Computed values

Q: What does optB86b-vdW give for an antiparallel bilayer of MgCl2 on SnS2 sliding from AbC AcB to AbC BaC stacking (sites lettered from the bottom, anions in capitals, strained to a common lattice) (remark: not checked against measurements)?
A: The in-plane lattice parameter a is 3.654 Å, the change in the potential step ΔV = V(vacuum above) − V(vacuum below) is 6.6 mV, the 2D ferroelectric polarization (half the magnitude of the out-of-plane dipole change per area on switching) is 0.029 pC/m and the peak interlayer shear stress (AbC AcB start) is 240 MPa.

Q: What does r²SCAN+rVV10 give for bilayer GaSe (parallel, AbbA BccB → AbbA CaaC sliding) (εxx = εyy = -4%, atomic planes listed from the bottom, A/B/C for anions and a/b/c for cations) (remark: not checked against measurements)?
A: The fixed lattice constant (a = (1 + ε)a_monolayer at the applied strain ε) is 3.601 Å, the change in the potential step ΔV = V(vacuum above) − V(vacuum below) is 30.9 mV, the 2D ferroelectric polarization (half the magnitude of the out-of-plane dipole change per area on switching) is 0.137 pC/m, the interlayer cohesive energy is 15.54 meV/Å², the activation energy for interlayer sliding is 10.94 meV per unit cell and the energy barrier per unit area for interlayer sliding is 0.974 meV/Å².

Q: What does r²SCAN+rVV10 give for a bilayer of WSSe (Se-W-S from the bottom) on WSSe (S-W-Se from the bottom) sliding from AbA BcB to AbA CaC stacking (at -4% biaxial strain, sites lettered from the bottom, anions in capitals) (remark: not checked against measurements)?
A: The fixed lattice constant (a = (1 + ε)a_monolayer at the applied strain ε) is 3.107 Å, the magnitude of ΔV across a lone WSSe layer on this lattice is 0.756 V, the change in the potential step ΔV = V(vacuum above) − V(vacuum below) is 43.3 mV, the 2D ferroelectric polarization (half the magnitude of the out-of-plane dipole change per area on switching) is 0.192 pC/m, the interlayer cohesive energy is 22.70 meV/Å² and the activation energy for interlayer sliding is 10.54 meV per unit cell.

Task: estimate the rev-vdW-DF2 result for a bilayer of PtSSe (Se-Pt-S from the bottom) on H-MoTe2 sliding from AbA BcA to AbA CaB stacking (atomic planes listed from the bottom, A/B/C for anions, layers strained to share one in-plane unit cell) (remark: not checked against measurements).
Answer: in-plane lattice parameter a 3.573 Å, change in the potential step ΔV = V(vacuum above) − V(vacuum below) 151.4 mV and 2D ferroelectric polarization (half the magnitude of the out-of-plane dipole change per area on switching) 0.670 pC/m

Task: estimate the LDA result for a bilayer of GaSe-type GaInS2 (S-In-Ga-S from the bottom) on GaSe-type GaInS2 (S-Ga-In-S from the bottom) sliding from AbbA BccB to AbbA CaaC stacking (sites lettered from the bottom, anions in capitals) (remark: not checked against measurements).
Answer: fixed lattice constant (a = a_monolayer) 3.660 Å, change in the potential step ΔV = V(vacuum above) − V(vacuum below) 16.6 mV, 2D ferroelectric polarization (half the magnitude of the out-of-plane dipole change per area on switching) 0.074 pC/m, activation energy for interlayer sliding 14.64 meV per unit cell, energy barrier per unit area for interlayer sliding 1.262 meV/Å² and maximum interlayer shear stress 305 MPa

Q: What does LDA give for a bilayer of WSiGeN4 (N-Si-N-W-N-Ge-N from the bottom) on MoSi2N4 sliding from AbBcBbA BaAcAaB to AbBcBbA CbBaBbC stacking (atomic planes listed from the bottom, A/B/C for anions, layers strained to share one in-plane unit cell) (remark: not checked against measurements)?
A: The in-plane lattice parameter a is 2.905 Å, the change in the potential step ΔV = V(vacuum above) − V(vacuum below) is 0.3 mV, the 2D ferroelectric polarization (half the magnitude of the out-of-plane dipole change per area on switching) is 0.001 pC/m, the sliding barrier (out of AbBcBbA BaAcAaB stacking) is 44.84 meV per unit cell, the sliding barrier per area (out of AbBcBbA BaAcAaB stacking) is 6.136 meV/Å² and the sliding barrier (out of AbBcBbA CbBaBbC stacking) is 0.20 meV per unit cell.

Task: estimate the r²SCAN+rVV10 result for a CuInP2S6-type monolayer of CuInP2Se6 (under -2% biaxial strain, relaxed from a polar initial structure, polarization up) (remark: not checked against measurements).
Answer: in-plane lattice parameter a 6.287 Å, thickness from atomic positions (z_max − z_min) 3.53 Å, vertical electric polarisation P_2D (upwards taken as positive) 3.32 pC/m, vacuum-to-vacuum electrostatic potential step (top minus bottom) 0.375 V and average 2D in-plane stress (positive when tensile) -2.01 N/m